Q: What does hybrid DFT (HSE06) give for interstitial Cu in monoclinic HfO2 in P21/c (charge +2, spin 1/2, about Ci symmetry, nucleus: Hf with 7 O at 2.02 to 2.29 Å, 3.29 Å from the atom with the most spin, mean of 2 alike) (remark: hardly checked against measurements for such a metal; the isotropic part lacks core polarization)?
A: The hafnium-177 hyperfine interaction tensor eigenvalue closest to zero is -1.75 MHz, the ¹⁷⁷Hf HFC principal value A_ii (second largest in magnitude) is -1.92 MHz and the principal component of A(¹⁷⁷Hf) with the largest absolute value is -1.98 MHz.